Compound, Symmetry, Theory, Remark, Result
monoclinic Mg₆Te₅Se, No. 12, r2SCAN meta-GGA, -, G_Hill 35.17 GPa; Young's modulus (Voigt–Reuss–Hill average) 86.05 GPa; mixing enthalpy with respect to Fm-3m MgSe and Fm-3m MgTe 15.43 meV/atom; Hill-averaged Poisson ratio 0.223; vL (polycrystal) 4.577 km/s; aggregate shear-wave velocity VS 2.733 km/s
TaTi2SnSe8, P3m1, DFT-LDA, doubtful: it includes the strain energy of another functional's geometry, formation energy per atom -0.81 eV atom⁻¹
AgCu2, I4/mmm, r2SCAN meta-GGA, -, lattice parameter a 2.722 Å; unit-cell parameter c 10.92 Å
spinel VMg₂O₄, -, r²SCAN+rVV10, -, "near-Fermi-level density of states (DOS, window half-width ≈ 0.4 eV) 0.365 states/eV per atom; spin polarisation of the electronic states near the Fermi level 100 %; largest local magnetic moment (spin contribution) 0.864 μB"